Calculated properties

According to r2SCAN+rVV10 with HSE06 band edges, orthorhombic PtGe2(101) on a rock-salt MgO(100) substrate, fit 2 (remark: this method failed a lab check: a barrier's change between two metals on one substrate) has an n-SBH of 3.69 eV and a p-SBH of 3.00 eV.
According to r2SCAN+rVV10 with HSE06 band edges, Fm-3m Ag(100) on R-3m CuAlO2(01-12) (remark: this method failed a lab check: a barrier's change between two metals on one substrate) has an n-SBH of 1.36 eV and a p-SBH of 2.14 eV.
At the r2SCAN+rVV10 with HSE06 band edges level, Pm-3m FeCo(110) on Pm-3m BaZrO3(100) (remark: this method failed a lab check: a barrier's change between two metals on one substrate) shows an n-SBH of 1.44 eV and a p-SBH of 3.24 eV.
At the r2SCAN+rVV10 with HSE06 band edges level, orthorhombic TiSi(210) on a cubic SrS(100) substrate (remark: this method failed a lab check: a barrier's change between two metals on one substrate) shows an n-SBH of 1.04 eV and a p-SBH of 2.38 eV.
According to r2SCAN+rVV10 with HSE06 band edges, hexagonal Cd(0001) on an antifluorite Be2C(111) substrate, fit 2 (remark: this method failed a lab check: a barrier's change between two metals on one substrate) has an n-SBH of 1.29 eV and a p-SBH of 0.621 eV.
According to r2SCAN+rVV10 with HSE06 band edges, Ni(001) on ScPO4(100) (zircon structure) has an n-SBH of 2.24 eV.
According to r2SCAN+rVV10 with HSE06 band edges, fcc Co(100) on a fluorite-type HgF2(100) substrate (remark: this method failed a lab check: a barrier's change between two metals on one substrate) has an n-SBH of 0.274 eV and a p-SBH of 2.21 eV.
At the r2SCAN with HSE06 band edges level, V on InAlAs2(110) (remark: this method failed a lab check: a barrier's change between two contacts on one III–V crystal; this method failed a lab check: a barrier's change between two nitrides or other such compounds on Si or Ge) shows an n-SBH of 0.339 eV and a p-SBH of 1.02 eV.
According to r2SCAN+rVV10 with HSE06 band edges, hexagonal Co(10-11) on a tetragonal SnO2(100) substrate (remark: this method failed a lab check: a barrier's change between two metals on one substrate) has an n-SBH of -0.261 eV and a p-SBH of 3.11 eV.
According to r2SCAN+rVV10 with HSE06 band edges, monoclinic Ni3Sn4(001) on a tetragonal ZrO2(100) substrate (remark: this method failed a lab check: a barrier's change between two metals on one substrate) has an n-SBH of 1.75 eV and a p-SBH of 3.94 eV.
According to r2SCAN+rVV10 with HSE06 band edges, bcc Mo(110) on a fluorite CaF2(110) substrate, fit 2 (remark: this method failed a lab check: a barrier's change between two metals on one substrate) has an n-SBH of 3.27 eV and a p-SBH of 6.22 eV.
According to r2SCAN+rVV10 with HSE06 band edges, hexagonal Ru(10-10) on an orthorhombic MoO3(100) substrate (remark: this method failed a lab check: a barrier's change between two metals on one substrate) has an n-SBH of 0.232 eV and a p-SBH of 2.97 eV.
According to r2SCAN with HSE06 band edges, Pd on ZnS(001) (remark: this method failed a lab check: a barrier's change between two contacts on one III–V crystal; this method failed a lab check: a barrier's change between two nitrides or other such compounds on Si or Ge) has an n-SBH of 1.76 eV and a p-SBH of 1.59 eV. Experimentally, Pd on ZnS has a Schottky barrier for electrons of 1.87 eV (300 K, n-type).
According to r2SCAN+rVV10 with HSE06 band edges, rutile IrO2(100) on a cubic BaF2(111) substrate, fit 4 (remark: this method failed a lab check: a barrier's change between two metals on one substrate) has an n-SBH of 4.75 eV and a p-SBH of 4.08 eV.
At the r2SCAN with HSE06 band edges level, MoSi2 on InP(110) (remark: this method failed a lab check: a barrier's change between two contacts on one III–V crystal; this method failed a lab check: a barrier's change between two nitrides or other such compounds on Si or Ge) shows an n-SBH of 0.350 eV and a p-SBH of 0.986 eV.
According to r2SCAN+rVV10 with HSE06 band edges, orthorhombic FeAl3Si2(001) on a zinc-blende ZnTe(100) substrate (remark: this method failed a lab check: a barrier's change between two metals on one substrate) has an n-SBH of 0.659 eV and a p-SBH of 1.37 eV.